Computed values

An O atom (bonded to 1 In and 3 Zn; 2.56 Å from the defect) at an O vacancy holding two H (charge 0; as two H on metals; the missing O was bonded to 2 In and 1 Zn; nearest metals Zn at 1.8 Å, In at 1.9 Å, In at 2.4 Å, In at 3.1 Å and Zn at 3.6 Å) in amorphous In-Zn mixed oxide with a molar In-to-Zn ratio of 1:2 was studied in r²SCAN (remark: not checked against measurements; a learned potential made the glass; with the core hole its sign may differ), where its initial-state O 1s core-level binding energy shift relative to the O average in the defect-free film equals 0.21 eV and its initial-state O 1s core-level binding energy shift relative to the same atom in the defect-free structure equals 0.28 eV.
Within r2SCAN+rVV10, OH adsorbed on the clean InAs(110) surface (undissociated, 0.64 molecules/nm²) is found to have a deformation energy of the surface of 1.63 eV, a molecular deformation energy on adsorption of 0.00 eV, an interaction energy between the distorted adsorbate and distorted surface of -3.88 eV, an E_ads,nl (nonlocal dispersion part of the adsorption energy) of -0.10 eV, a zero-point vibrational energy difference upon adsorption of 0.13 eV and a highest harmonic wavenumber of the adsorbate of 3614 cm^-1.
Within optB88-vdW//rev-vdW-DF2, cyclo[CCH2CHCHCCH2CHCH]_ad + O_ad → cyclo[CCH2CHCHCCHCHCH]_ad + OH_ad on the (100) surface of Rh (remark: the same calculation in rev-vdW-DF2 missed its lab check; a lower path, on which other bonds change too, may exist) is found to have an activation energy relative to the separately adsorbed reactants of 1.07 eV.
Within r²SCAN, Ga on Hf's site next to W on Hf's site in HfZrO4 (Pc) (polar orthorhombic phase, Hf and Zr in alternate (001) planes, charge +1, atom: O with 1 Ga at 2.07 Å, 1 W at 2.18 Å and 2 Zr at 2.18 to 2.39 Å, 2.1 Å from the defect) is found to have a ground-state Bader charge of O of -1.28 e and an O Bader charge variation ΔQ with respect to the perfect lattice of 0.06 e.
Within LAK on r2SCAN geometries, an O atom (bonded to 2 In and 2 Zn; 3.79 Å from the defect) at an O vacancy (charge +2; the missing O was bonded to 2 Ga and 1 Zn; nearest metals Ga at 1.8 Å, Zn at 1.9 Å, Ga at 2.7 Å, In at 3.1 Å and Zn at 3.1 Å) in In-Ga-Zn oxide (amorphous, 1:3:6 metal atomic ratio) (remark: such values missed their lab check; a learned potential made the glass) is found to have a ¹⁷O NMR quadrupolar coupling parameter C_Q of 3.06 MHz.
the surface step Si2H6* + F* → SiH3SiH2* + HF* on the Si/Ti-terminated (131) surface of C54 TiSi2, indexed with a < b < c was studied in RPBE//rev-vdW-DF2 (remark: not checked against measurements; an adsorbate has partly split), where its reaction energy at infinite separation of the adsorbed species equals 0.88 eV.
Within r2SCAN + Landauer transport, Cu substituting for Al at the Σ5 (210)[001] symmetric tilt grain boundary in CsCl-type RuAl (2.51 solute atoms per nm²) (remark: this method missed its lab check on pure metals' clean boundaries; may not be converged) is found to have a change in specific resistance relative to the clean grain boundary of -0.090 fΩ m², a specific resistance of 1.72 fΩ m², a mean electron reflectivity of 69.7 % and a specific Landauer conductance (per unit area) of 0.4053 ×10¹⁵ S/m².
The reaction W-O + H2O → W-OH + H-O of one molecule with one W-O bond in glassy WO3 (scission of a representative 1.94 Å bond, with 6 O around the attacked tungsten and 2 W subtending 121° at the leaving oxygen) was studied in r2SCAN+rVV10 (remark: this method missed its lab check on reaction energies; a learned potential made the glass; other bonds change too; its cells are open ones, with large voids; the search is unsure in glasses with a metal), where its energy of the product minus that of the free molecule plus the empty glass equals 0.23 eV.
Within B3LYP-D4/C-PCM, the second transition state in the aqueous cleavage of the Si-H bond of Si(OSiH3)2(SiH3)-H (a cluster model of silicon's native oxide) by HF2⁻ (3 further explicit waters, etchant at 1 mol/L, associative path; at this point: Si-H breaks and H transfer) is found to have a Si(central)–H(leaving) bond length of 2.068 Å and a magnitude of the unstable-mode frequency of 313 cm^-1.
Within HSE06, a defect pair of a substitutional calcium impurity at the hafnium site and a substitutional tungsten impurity at the hafnium site (Ca_{Hf}–W_{Hf}) in monoclinic hafnium oxide (charge -1, spin 1/2, about C1 symmetry, nucleus: Hf with 7 O at 2.04 to 2.23 Å, 3.41 Å from the atom with the most spin) (remark: hardly checked against measurements for such a metal; the isotropic part lacks core polarization) is found to have a ¹⁷⁷Hf A-tensor eigenvalue of smallest magnitude of 23.7 MHz, a ¹⁷⁷Hf HFC principal value Aii (second largest in magnitude) of 24.5 MHz and a hafnium-177 hyperfine interaction tensor eigenvalue farthest from zero of 26.5 MHz.
P_{i} migration in Pt (platinum) (Fm-3m) was studied in r2SCAN + harmonic transition-state theory (remark: not checked against measurements; run without spin, though r2SCAN would give the crystal moments; the small cell strains the saddle, raising its energy; most of the impurity would be trapped at vacancies, so a measured diffusivity would be lower), where its common logarithm of the diffusion constant in m² s⁻¹ at 100 °C equals -21.3, its common logarithm of the diffusion constant in m² s⁻¹ at 400 °C equals -14.5, its common logarithm of the diffusion constant in m² s⁻¹ at 800 °C equals -11.4, its apparent activation energy of the diffusion coefficient at 400 °C equals 1.12 eV and its log10 of the diffusion pre-exponential factor D0 (m²/s) at 400 °C equals -6.2.
Within rev-vdW-DF2, an ordered monolayer of the thiol C6HF5S (R-SH → RS* + ½ H2, R = pentafluorophenyl) on clean W(110) (3.54 × 10¹⁴ molecules/cm², 2 per cell) (remark: this kind of calculation missed its lab check; such tilts were far too large; a packing with broken molecules is lower, so the layer may not last) is found to have an average tail tilt angle from the surface normal of 23.5 degrees.
Within rev-vdW-DF2, the band of the symmetric C-H stretch of CH3 bonded to Si (one mode per cell) at the reacting site after the step SiH3CH3(g) → SiH2CH3* + H* (at the two atoms of one dimer (bare Ge and bare Ge)) on Si(001)-(2×1) slab with the remaining surface sites passivated by hydrogen (supercell cross-section 2.4 nm²) (remark: not checked against measurements; the product may have lower forms) is found to have an infrared intensity I⊥ (per cell, field perpendicular to the surface plane) of 0.1 km/mol.
Within ωB97M-V/SMD//B3LYP-D4, the aqueous cleavage of the Si-Ge bond of Si(OH)2-Ge on an edge of a ten-atom cage cut from silicon and capped with H, as on a (100) face, with Si elsewhere (a cluster model of SiGe) by F⁻ (3 further explicit waters, etchant at 1 mol/L, associative path) (remark: this method missed its lab check) is found to have a G(product complex) − G(separated reactants) at 25 °C of -49.3 kJ/mol.
Within HSE06 ΔSCF on r2SCAN+rVV10 geometries, an O atom (in CHMnO2; bonded to C; accepting an H bond from O) of the adsorbed product of the step O-Mn(EtCp)* + HCOOH → O-Mn(O2CH)* + EtCpH (earlier: Mn(EtCp)2 binds at O-H and loses EtCp as EtCpH) on α-cristobalite SiO2(101) surface with 4.9 single silanol groups per nm² (θ = 0.61 nm⁻²) (remark: not checked against measurements; the product may have lower forms) is found to have an O 1s binding energy shift relative to O bonded to C in gas-phase HCOOH of -1.11 eV.
the gas-phase dissociative ionization e⁻ + BH2(SMe) → BH2 + SMe⁺ (rearranged) + 2 e⁻ was studied in ωB97M-V//ωB97X-D3(BJ) (remark: not checked against measurements), where its thermodynamic threshold energy at 0 K equals 12.67 eV.